Simulation summary

When the recoil ejection of TiCl from the surface of initially bare TiN(100), then modified (added Cl: 8.4 per nm²) (kick along the outward normal to the group TiCl as a whole, which has 5 Ti-N bonds to the surface and whose Ti lies 2.21 Å below the highest atom, 0.71 nm² cell at 0 K, one trajectory after a recoil of 10.87 eV) is calculated with r2SCAN molecular dynamics, the magnetic moment within the TiCl's atomic spheres (at 224.99 fs) is 2.06 μB.